Calculated properties

With r²SCAN, we obtain for Ca3BCNCl2 in #62 (for T = 600 K) a lattice thermal conductivity within one 100 nm grain (a) of 0.95 W/(m K), a lattice thermal conductivity within one 100 nm grain (b) of 2.6 W/(m K) and a lattice thermal conductivity within one 100 nm grain (c) of 1.3 W/(m K).
With r²SCAN, we obtain for K2SrNb6Cl18 in #148 (for T = 300 K) a lattice thermal conductivity within one 100 nm grain (a) of 0.59 W/(m K), a lattice thermal conductivity within one 100 nm grain (b) of 0.59 W/(m K) and a lattice thermal conductivity within one 100 nm grain (c) of 0.55 W/(m K).
Calculations on Cu2CoSiO5 in C2/m (at 300 K) with r2SCAN+U yield a lattice thermal conductivity within one 100 nm grain (a) of 2.5 W/(m K), a lattice thermal conductivity within one 100 nm grain (b) of 2.1 W/(m K) and a lattice thermal conductivity within one 100 nm grain (c) of 3.6 W/(m K).
Calculations on rhombohedral CaUO4 (for T = 300 K) with r²SCAN yield a lattice thermal conductivity within one 100 nm grain (a) of 8.3 W/(m K), a lattice thermal conductivity within one 100 nm grain (b) of 8.3 W/(m K) and a lattice thermal conductivity within one 100 nm grain (c) of 5.2 W/(m K).
With r²SCAN, we obtain for scheelite-type NaTcO4 in #88 (for T = 300 K) a lattice thermal conductivity within one 100 nm grain (a) of 0.88 W/(m K), a lattice thermal conductivity within one 100 nm grain (b) of 0.88 W/(m K) and a lattice thermal conductivity within one 100 nm grain (c) of 0.78 W/(m K).
Calculations on MgZnS2 in Cm (at 300 K) with r²SCAN yield a lattice thermal conductivity within one 100 nm grain (a) of 5.7 W/(m K), a lattice thermal conductivity within one 100 nm grain (b) of 8.4 W/(m K) and a lattice thermal conductivity within one 100 nm grain (c) of 5.3 W/(m K).
With r²SCAN, we obtain for MgGaAlS4 in #82 (for T = 300 K) a lattice thermal conductivity within one 100 nm grain (a) of 5.1 W/(m K), a lattice thermal conductivity within one 100 nm grain (b) of 5.1 W/(m K) and a lattice thermal conductivity within one 100 nm grain (c) of 7.3 W/(m K).
With r²SCAN, we obtain for orthorhombic inverse perovskite Ca3GeO in #62 (for T = 300 K) a lattice thermal conductivity within one 100 nm grain (a) of 2.7 W/(m K), a lattice thermal conductivity within one 100 nm grain (b) of 2.4 W/(m K) and a lattice thermal conductivity within one 100 nm grain (c) of 2.7 W/(m K).